| Compound | Case | Method | Remark | Core-level Zn 2p3/2 binding-energy shift (relative to the substrate's own line) [eV] |
|---|---|---|---|---|
| amorphous InGaZnO4 with 6.9 OH per nm² | surface Zn atom (bonded to 4 O; 1.5 Å below the adsorbate-free surface's top heavy atom) beside the adsorbed product of the step O-H* + O-Mg(C5H5)* → (O)2Mg* + CpH (earlier: MgCp2 binds at O-H and loses Cp as CpH), coverage 0.86 per nm² | HSE06 ΔSCF on r2SCAN+rVV10 geometries | its lab check passed, but had no case like this; one small patch, and a learned potential made the glass; the surface is metastable, as it has a lower form; the product may have lower forms | 0.08 |
| (0001)-oriented wurtzite-phase ZnO, surface-hydroxylated to 5.6 bridging OH groups/nm² | surface Zn atom (bonded to 3 O, and to Cl of the adsorbate; 1.3 Å below the adsorbate-free surface's top heavy atom) beside reacted AlMe2Cl (split into C2H6Al (on O) and Cl (on Zn)), surface coverage 0.92 nm⁻² | HSE06 ΔSCF on r2SCAN+rVV10 geometries | its lab check passed, but had no case like this; the slab has an unscreened polarization field; the slab's own field lowers the top's lines by roughly 0.2 eV against the substrate's; other products may be lower | 0.47 |